Computed values

harmonic transition-state theory on optB88-vdW//rev-vdW-DF2 gives the reaction Rh(EtCp)(cod)* → Rh(cyclo[C(CHCH3)CHCHCHCH])(cod)* + H* on Rh(100) (cod: 1,5-cyclooctadiene) (remark: the same calculation in rev-vdW-DF2 missed its lab check on barriers; an adsorbed state has a lower form, perhaps behind a barrier) a 200 °C forward rate constant, log10(k/s⁻¹) of 10.4, a 300 °C forward rate constant, log10(k/s⁻¹) of 10.8 and a 400 °C forward rate constant, log10(k/s⁻¹) of 11.1. harmonic transition-state theory on r2SCAN+rVV10//rev-vdW-DF2 gives the surface reaction Ti(CH3)Cl3(ad) → Ti(CH3)Cl2(ad) + Cl(ad) on the Si termination of C54-TiSi2(111) in the presence of 17.6 preadsorbed H atoms per nm² (1.36 nm² surface supercell) (remark: the same calculation in rev-vdW-DF2 missed its lab check on clean surfaces' barriers; the surface itself rearranges; the layer rearranges into a higher form than its reference, and a lower one may exist; it may split as it lands; the layer has a lower arrangement that the search missed; the barrier may be far too high, as the path may not begin at the reactant's lowest pose; the saddle has no imaginary mode on a rigid slab; the search may have missed a lower arrangement of the layer; may include a further rebuilding of the surface; may be too fast, as any rise to the separated fragments isn't counted) a 200 °C forward rate constant, log10(k/s⁻¹) of 2.0, a 300 °C forward rate constant, log10(k/s⁻¹) of 4.1 and a 400 °C forward rate constant, log10(k/s⁻¹) of 5.7.